First-principles data

Sc4C2SSe (P-6m2)
functional: MACE-MPA-0 (machine-learned potential)
lowest optical phonon frequency at Γ (imaginary shown as negative): 107.8 cm⁻¹

Rb2Ag2ZrSe2Te2 (C2, no. 5), neutral Te on the Ag site (site 2 of 2), 36-atom supercell, elemental reference states
functional: r2SCAN+D3(BJ)-ATM
remark: doubtful: it includes the strain energy of another functional's geometry
formation energy E_f: 1.52 eV

YRhBi2 (C2/m), Ag substituting for Rh, 1 in 8
functional: DFT (PBEsol)
substitution energy: 0.72 eV

BaSrZrTaO6 (F-43m)
functional: hybrid DFT (HSE06)
remark: doubtful: the cell and its end members may not have kept one structure
alloy formation enthalpy from the Fm-3m parent compounds Ba2ZrTaO6 and Sr2ZrTaO6: 3.048 meV atom⁻¹

Nb8ReN9 (Cm, no. 8), closely spaced impurity pair
functional: DFT (r2SCAN)
N(E) within ~0.4 eV of E_F: 0.261 states/eV per atom

La8IrPt5 (I-4, no. 82)
functional: rVV10
N(E) within ~0.4 eV of E_F: 0.896 states/eV per atom

(1 0 1) CaCo2Sn2 surface (I4/mmm, no. 139), 3.9 Å thin film
functional: PBEsol+SOC
remark: doubtful: it includes the strain energy of another functional's geometry
E_surf: 1.17 J m⁻²

Cd4HgSSe4 (Imm2), (100) surface, 4.3 Å film
functional: DFT (PBEsol)
CBM depth below vacuum: 4.08 eV

(1 0 0) FePtNi2 surface (I-4m2, no. 119), 7.3 Å thin film
functional: hybrid DFT (HSE06)
total magnetic moment per atom: 1.36 μB per atom

(1 0 0) Ti3MoGa2 surface (Cmmm, no. 65), 6.4 Å thin film
functional: SG4
work function: 4.44 eV

(0 1 0) ordered In0.2Al0.8As0.6Sb0.4 surface (Imm2, no. 44), 8.4 Å thin film
functional: HSE12s
CBM depth below vacuum: 4.02 eV

Ba3OS2 (P-3m1, no. 164), neutral O vacancy defect, calculated in a cell of 24 atoms
functional: B1WC
remark: doubtful: the moment doesn't fit the electron count, so bands are partly filled on this k-mesh
computed widest band gap in the vicinity of the Fermi level: 1.529 eV
computed energy separation between the highest filled and lowest empty states: 0.000 eV
net magnetic moment of the simulation cell (spin only): 1.5 Bohr magnetons
highest spin moment of any atom: 0.024 Bohr magnetons